DFT results

Task: estimate the HSE result for Co4P4Te3Se (space group No. 7).
Answer: density 7.023 g/cm³, mean distance to the nearest neighbour 2.302 Å, lattice constant a 5.750 Å, lattice constant b 5.857 Å, lattice constant c 11.53 Å and β of the conventional cell 90.20 °